Calculated properties

At the TPSS level, GeSi3O8 [P321] (P321 order with 12% unlike pairs) (remark: doubtful: it includes the strain energy of another functional's geometry) shows an energy relative to the P3 order of -5.410 meV/atom.
According to PBEsol+D3, ordered Sn$_{0.25}$Ge$_{0.25}$Si$_{0.5}$O$_2$ [No. 150] (ordered, space group P321, 0% unlike pairs) (remark: doubtful: it includes the strain energy of another functional's geometry) has an energy relative to the P3 order of 9.397 meV/atom.